Simulation summary

CsCaBr3 (space group Cmcm, No. 63), (100) surface plane, 8.6 Å film by r²SCAN -> CBM depth below vacuum 1.95 eV
Be2HgZnS4 (space group Cm), (010) surface, 3.7 Å film by HSE -> CBM depth below vacuum 3.10 eV
SbS2, freestanding sheet by BLYP+D3 -> CBM depth below vacuum 2.89 eV
Ga2AlAsSe3 (space group Cm), (010) surface, 3.9 Å film by WC -> CBM depth below vacuum 3.48 eV
RbCrSe2 (space group R3m), (11-20) surface, 5.7 Å film by BLYP -> CBM depth below vacuum 2.48 eV
Mg2NiO3 (space group P-3m1), (11-20) surface, 4.5 Å film by r²SCAN -> CBM depth below vacuum 2.95 eV
Ge9C (space group Cm, No. 8), (010) surface plane, 7.7 Å film by GGA-PBEsol -> CBM depth below vacuum 4.52 eV
RhAlCl6, Co substituting for Rh in a sheet, 1 in 4 by HSEsol -> CBM depth below vacuum 4.96 eV